Simulation summary

[DFT (LDA)] ZrGe (zirconium monogermanide) (Pnma, No. 62): N(E) within ~0.4 eV of E_F = 0.323 states/eV per atom
[DFT-r2SCAN] V6IrNi (Pm-3, No. 200), Mn_Ni, 1 of 4 replaced: N(E) within ~0.4 eV of E_F = 0.850 states/eV per atom
[HISS] VNiP (P-62m, No. 189), neutral vanadium-on-P antisite (9-fold site), cell size N_atoms = 27: N(E) within ~0.4 eV of E_F = 0.322 states/eV per atom
[r2SCAN+SOC] Sr2Au4ZnSi3 (C222, No. 21), Sn_Si (5-fold site), 1 of 9 replaced: N(E) within ~0.4 eV of E_F = 0.363 states/eV per atom
[r2SCAN+rVV10] Hf6NbC7 (R-3m, No. 166), neutral V_Hf (site 3 of 3), cell size N_atoms = 42: N(E) within ~0.4 eV of E_F = 0.310 states/eV per atom
[DFT-PBEsol] Sr2Ir4GeSb3 (P-4m2, No. 115) (remark: doubtful: the average over energy may be far from the value at the Fermi level itself, and can even change the other way): N(E) within ~0.4 eV of E_F = 0.525 states/eV per atom
[BEEF-vdW] La2ScZrAs4 (P2/m, No. 10), neutral V_Zr, cell size N_atoms = 32: N(E) within ~0.4 eV of E_F = 0.269 states/eV per atom
[DFT-PBEsol] Fe6BGe2 (P-62m, No. 189): N(E) within ~0.4 eV of E_F = 0.682 states/eV per atom, spin polarization near the Fermi level = -45.52 %, maximum spin magnetic moment on a single atom = 2.252 μB, magnetocrystalline anisotropy per atom (positive favours an easy axis over an easy plane) = 0.007 meV/atom, magnetocrystalline anisotropy energy density (positive for an easy axis) = 0.103 MJ/m³, orbital contribution to the magnetic moment of the most magnetic element = 0.050 μB
[DFT-PBEsol] Hg2NbF6 (P-31m, No. 162), neutral V_Hg, cell size N_atoms = 27: N(E) within ~0.4 eV of E_F = 0.067 states/eV per atom
[DFT-HSE06] CuAg3Bi2O8 (P-1, No. 2): N(E) within ~0.4 eV of E_F = 0.356 states/eV per atom
[DFT-HSE06] In2Al2N3P (Pm, No. 6): N(E) within ~0.4 eV of E_F = 0.025 states/eV per atom
[DFT-r2SCAN] BaMnFeAs2 (I-4m2, No. 119), Cu_Mn, 1 of 5 replaced: N(E) within ~0.4 eV of E_F = 0.570 states/eV per atom, spin polarization near the Fermi level = -10.55 %, total magnetization of the cell = 32.43 μB, maximum spin magnetic moment on a single atom = 3.910 μB
[DFT-HSE06] Y2PtGa8 (P4/mmm), neutral Ga vacancy (site 2 of 3), 33-atom cell: N(E) within ~0.4 eV of E_F = 0.293 states/eV per atom
[DFT-PBEsol] B1 scandium monosulphide, F_S, 1 of 16 replaced: N(E) within ~0.4 eV of E_F = 0.540 states/eV per atom
[r2SCAN+rVV10] TaNb2MoS8 (P1): N(E) within ~0.4 eV of E_F = 0.539 states/eV per atom
[DFT-r2SCAN] Zr2NiSi3 (Fmmm, No. 69), neutral V_Zr (next to 2 Ni and 10 Si), cell size N_atoms = 24: N(E) within ~0.4 eV of E_F = 0.353 states/eV per atom
[OFR2] PbNbO3 (Pm-3m, No. 221), neutral V_Nb, cell size N_atoms = 40: N(E) within ~0.4 eV of E_F = 0.262 states/eV per atom
[r2SCAN+rVV10] Zr2FeSi2 (C2/m, No. 12): N(E) within ~0.4 eV of E_F = 0.548 states/eV per atom
[DFT-PBEsol] Mg2ZrPt3 (P-3m1), neutral Zr-on-Pt antisite (next to 4 Mg and 4 Zr), 36-atom cell: N(E) within ~0.4 eV of E_F = 0.579 states/eV per atom
[optB88-vdW] La2PdAs2 (P63/mmc, No. 194), neutral La_Pd, cell size N_atoms = 30: N(E) within ~0.4 eV of E_F = 0.343 states/eV per atom
[DFT-HSE06] TiWCo3Al3 (P-4m2, No. 115), Hf_W, 1 of 4 replaced: N(E) within ~0.4 eV of E_F = 0.318 states/eV per atom, spin polarization near the Fermi level = -7.94 %, total magnetization of the cell = 26.35 μB, maximum spin magnetic moment on a single atom = 2.149 μB
[DFT-PBEsol] PtNi6Sn (P-6m2, No. 187), neutral O_i, cell size N_atoms = 24: N(E) within ~0.4 eV of E_F = 1.395 states/eV per atom, total magnetization of the cell = 0.000 μB, maximum spin magnetic moment on a single atom = 0.000 μB, spin polarization near the Fermi level = -10.07 %
[DFT-r2SCAN] Hf2As (I4/mmm, No. 139): N(E) within ~0.4 eV of E_F = 0.490 states/eV per atom
[MS0] Zr4AuIn3 (P4/mmm, No. 123), neutral Au_In (site 1 of 2), cell size N_atoms = 32: N(E) within ~0.4 eV of E_F = 0.680 states/eV per atom